{"compound": "CuNiSrZn2", "space_group": "Cmcm", "method": "HSE06", "electronic DOS in a window of about ±0.2 eV centered on the Fermi energy [states/eV per atom]": 0.397}